Within HSE06, Ge₃Si₂O₂₅P₆ (space group P3̄1c, trigonal) is found to have a theoretical electronic band gap of 6.59 eV.
Within HSE06, zinc gallium zirconium nitride (ZnGa₂ZrN₄) (space group P3m1, trigonal) (temperature: 300) is found to have a κph at 300 K along the most thermally conductive direction, from the BTE at the HSE06 level of 24.70 W/mK, a κL,avg (300 K, isotopically pure, BTE, HSE06) of 22.73 W/mK, a relative weight of the four-phonon channel in the scattering of phonons that carry heat, from HSE06-based Boltzmann transport at 300 K of 7.5 %, a phonon mean-free-path at a normalised accumulated thermal conductivity of 0.5 at 300 K (Peierls–Boltzmann equation, HSE06) of 42.9 nm, a phonon thermal conductivity along a at 300 K from the BTE with HSE06 force constants of 24.70 W/mK and a κL along b at 300 K (BTE, HSE06) of 24.70 W/mK.
LaZnAlP2O (space group Pmn21) was studied in HSE06, where its ΔEf equals -1.54 eV atom⁻¹.
Within strained cells' stresses (r2SCAN+rVV10), thallium gallium aluminum telluride (Tl₂GaAlTe₄) (space group I4̄2m, tetragonal) (temperature: 600, bands: hse06, carriers: electrons, doping: 19) is found to have a longitudinal modulus M passed to AMSET of 52 GPa.